Computed values

## reaction RhCp(CO)2* + O* → Rh(CO)2* + cyclo[CH(O)CHCHCHCH]* on Rh(111) precovered with 5.1 O per nm², surface cell area 1.57 nm²
rev-vdW-DF2 results
remark: the barrier may be too low, as DFT didn't follow the whole path; DFT didn't follow the whole path
Rh-C separation at the saddle point for the dissociating bond: 2.63 Å
C-O separation at the saddle point for the nascent bond: 1.44 Å
imaginary frequency of the transition state (magnitude, rigid slab): 68 1/cm
net charge on the adsorbate at the saddle point (Bader partitioning): -0.32 e
ZPE(TS) − ZPE(reactant state): -0.05 eV